First-principles data

## 3C-SiC, ruthenium atom occupying a carbon lattice site, neutral, 1e20 defects/cm³
HSE06 (partly with r2SCAN force constants) + T-matrix and Boltzmann transport results
remark: the same calculation in r2SCAN missed its lab check; may not be converged in the phonon mesh; from a small supercell, whose images affect the defect strongly
suppression of the phonon thermal conductivity at room temperature: 63 %
defect-induced thermal resistivity at room temperature: 3.1 m K/kW